First-principles data

tetragonal Ge2LaMgRu2 (No. 99)
functional: PET-OMat-S (machine-learned potential)
incompressibility: 86 GPa

rhombohedral CdSSe4Zn4 (No. 160)
functional: DFT-PBEsol
incompressibility: 63 GPa

B2 AlPt (No. 221)
functional: DFT-r2SCAN
incompressibility: 206 GPa

monoclinic Al3MoW2 (No. 10)
functional: DFT-PBEsol
incompressibility: 180 GPa

InGaAl3Sb5 (Imm2)
functional: PET-OMat-S (machine-learned potential)
incompressibility: 44 GPa

Li2AlO2F (P-3m1)
functional: PET-OMAD-S (machine-learned potential)
incompressibility: 120 GPa

trigonal As2Cu3Y (No. 164)
functional: DFT-HSE06
incompressibility: 100 GPa

tetragonal O6RuTaV (No. 102)
functional: MACE-MPA-0 (machine-learned potential)
incompressibility: 198 GPa

Ba2Mg2SeS3 (Pmm2)
functional: PET-MAD-S 1.6 (machine-learned potential)
incompressibility: 50 GPa

hexagonal HIOSr (No. 186)
functional: SevenNet-0 (machine-learned potential)
incompressibility: 31 GPa

tetragonal Ga2Ru3Zn (No. 123)
functional: DFT-PBEsol
incompressibility: 220 GPa

tetragonal C7PbSi6 (No. 119)
functional: DFT-PBEsol
incompressibility: 201 GPa

monoclinic S3Sn5Te2 (No. 12)
functional: SevenNet-l3i5 (machine-learned potential)
incompressibility: 48 GPa

HfReS2Te2 (P3m1)
functional: rVV10
incompressibility: 42 GPa

tetragonal CsNbRb2S4 (No. 121)
functional: SevenNet-0 (machine-learned potential)
remark: doubtful: it relaxed to a cell whose proportions differ from the given one's by over 8%
incompressibility: 13 GPa

tetragonal AgF4Sb (No. 123)
functional: DFT-PBEsol
incompressibility: 85 GPa

FeSeS (Pmn21)
functional: PET-OMat-S (machine-learned potential)
incompressibility: 133 GPa

KBaTi2O6 (Pmm2)
functional: DFT-PBEsol
incompressibility: 125 GPa

rhombohedral Ba2O9SrY4 (No. 146)
functional: DFT-PBEsol
incompressibility: 113 GPa

tetragonal IrNb3Pt2 (No. 123)
functional: PET-OMat-S (machine-learned potential)
incompressibility: 227 GPa

tetragonal As2In4PSb (No. 82)
functional: DFT-r2SCAN
incompressibility: 56 GPa

trigonal HfIr2Sc2 (No. 164)
functional: PET-MAD-S 1.6 (machine-learned potential)
incompressibility: 128 GPa

tetragonal Ge2HfPt (No. 129)
functional: PET-OMat-S (machine-learned potential)
incompressibility: 127 GPa

trigonal GaIn5P6 (No. 157)
functional: DFT-PBEsol
incompressibility: 69 GPa